{"formula": "MnGeS₄", "sg": "C2/m, #12", "xc": "r²SCAN+rVV10", "formation energy [eV per atom]": -0.63}
{"formula": "Tl₂MnSnTe₄", "sg": "I-42m, #121", "xc": "GAM", "magnetic moment [μB per atom]": 0.00}
{"formula": "Ni₅Ag₂Sb", "sg": "I4/mmm, #139", "xc": "MACE-MPA-0 (machine-learned potential)", "remark": "without LO-TO splitting", "highest zone-center phonon [cm⁻¹]": 210}
{"formula": "TiIrRhAl", "sg": "I-4m2, #119", "xc": "DFT-r2SCAN", "formation energy [eV per atom]": -1.09}